Calculated properties

## decomposition of surface-bound MoCl5 to surface-bound MoCl4 and Cl on Mo(110) with 3.6 coadsorbed CH3 per nm², 1.12 nm² cell
RPBE//rev-vdW-DF2 results
remark: the saddle has no imaginary mode on a rigid slab; the layer rearranges into a higher form than its reference, and a lower one may exist
energy of the transition state relative to the gas-phase reactant: -3.64 eV